Calculated properties

Ni2Cu (I41/amd) / PBEsol+DMFT / calculated band gap 0.00 eV